Calculated properties

According to r2SCAN on HSE06 geometries, S_O–V_O in monoclinic HfO2 in P2_1/c (charge -1, spin 1/2, on the O site with 3 Hf at a mean 2.08 Å and the O site with 3 Hf at a mean 2.08 Å, about C1 symmetry, nucleus: Hf with 7 O at 2.05 to 2.24 Å, 3.49 Å from the atom with the most spin) (remark: this charge is never the stable one) has a local spin population from Voronoi analysis of 0.013 electrons.